Crystal  Space group  Method  Remark  Net moment [μB per atom]
Cl2 N1 Ta1  #11  r2SCAN+rVV10  -  0.00
Br3 Ru1  #59  r2SCAN+rVV10  -  0.00
Al2 Mg1 S4  #82  DFT-PBE  -  0.00
Cs1 Pb4 Pd3 Tl1  #191  DFT-r2SCAN  -  0.00
Be1 Mg1 Te4 Zn2  #31  r2SCAN+rVV10  -  0.00
NbTcO4  Pc  DFT-r2SCAN  -  0.00
Si3 Ti5  #193  DFT-PBE  -  0.00
B2 Be6 O9  #4  DFT-r2SCAN  -  0.00
Co1 Ga5 Tb1  #123  DFT-PBE  4f moments left out  0.00
Cl6 Hg3 S2 Ti1  #164  r2SCAN+rVV10  -  0.00
Li3B13N14  P1  r2SCANh  -  0.00
Hf3Pd4Sn4  P-43m  DFT-r2SCAN  -  0.00